{"formula": "amorphous InGaZnO4 (cooled at 270 K/ps)", "case": "O atom (bonded to 2 Ga and 1 Zn; 3.64 Å from the defect) at an O vacancy (charge +2; the missing O was bonded to 1 In and 2 Ga; nearest metals Ga at 2.1 Å, In at 2.2 Å, Ga at 2.4 Å, Zn at 3.0 Å and Ga at 3.0 Å)", "xc": "r²SCAN", "remark": "not checked against measurements; a learned potential made the glass; includes a lasting rearrangement of the glass; without the cell's charged background, about 0.2 eV higher per unit of positive charge; with the core hole its sign may differ", "O 1s BE shift (initial state only) vs. mean O BE of the defect-free film [eV]": 0.30, "O 1s BE shift (initial state only, same atom, defective minus pristine) [eV]": 0.08}